Calculated properties

With binary-encounter-Bethe (BEB) theory on Hartree-Fock orbitals with an ωB97M-V threshold, we obtain for gaseous Mo(NCMe)2 (name: bis(acetonitrile)molybdenum) (remark: not checked against measurements) a total electron-impact ionization cross section Q_ion(8 eV) of 0.0544 Å², a total electron-impact ionization cross section Q_ion(10 eV) of 0.476 Å², a total electron-impact ionization cross section Q_ion(12 eV) of 1.27 Å², a total electron-impact ionization cross section Q_ion(15 eV) of 2.94 Å², a total electron-impact ionization cross section Q_ion(20 eV) of 6.52 Å² and a total electron-impact ionization cross section Q_ion(30 eV) of 11.8 Å².
Calculations on Zn_i in cubic Y2O3 in #206 (at the energy minimum of the migration path) with DFT-PBEsol (remark: not checked against measurements) yield a lowest diagonal component of the elastic dipole tensor in its principal axes, for charge state +2 and a Fermi level at the valence band edge (positive if it swells the crystal) of 7.0 eV, a median eigenvalue of Pij for q = +2 and EF = Ev (positive = lattice expansion) of 9.5 eV and a maximum eigenvalue of the elastic dipole tensor Pij for q = +2 and EF = E_VBM (positive = expansive) of 12.5 eV.
Calculations on Y diffusion along the [1-210] symmetric tilt boundary with a (10-11) boundary plane in hcp Ru with DFT-r2SCAN (remark: this method missed its lab check) yield a vacancy-mediated migration barrier of substitutional Y on Ru sites along [1-210], as an Y–vacancy pair of 2.50 eV and a vacancy-mediated migration barrier of substitutional Y on Ru sites along [10-1-2], as an Y–vacancy pair of 3.23 eV.
Calculations on an O atom (neighbours Ga at 1.79 Å (which has 4 O), Ga at 1.87 Å (5 O), Ga at 2.02 Å (4 O); 2.72 Å from the defect) at an O vacancy holding one H (charge 0; as H on metal; the missing O was bonded to 3 Ga; nearest metals Ga at 1.5 Å, Ga at 1.7 Å, Ga at 2.7 Å, Ga at 2.8 Å and Ga at 3.4 Å) in amorphous Ga2O3 with DFT-r2SCAN (remark: not checked against measurements; a learned potential made the glass; this form is never the stable one in HSE06) yield a ¹⁷O isotropic hyperfine coupling constant of -50.3 MHz, a smallest-magnitude principal component of the oxygen-17 hyperfine interaction of -40.9 MHz, a principal ¹⁷O HFCC (middle in magnitude) of -41.0 MHz and a principal value of A(¹⁷O) with the largest magnitude of -69.0 MHz.